Simulation summary

Formula  Space group  System  Theory  EA [eV]
Sr(SCN)2 (strontium thiocyanate)  C2/c, #15  (100)-oriented surface, terminated by S over C, from the bulk band edges  r²SCAN  2.63
CaSnO2S(100) surface  P4mm, #99  terminated by a half-occupied layer of SnOS over CaO, from the bulk band edges  HSE  4.77